According to HSE06 hybrid DFT, FrRbKH₃ in C2/m, no. 12 (remark: doubtful: it includes the strain energy of another functional's geometry) has an energy of mixing from FrK2H3 and FrRb2H3 in the P-3m1 structure of 2.613 meV/atom.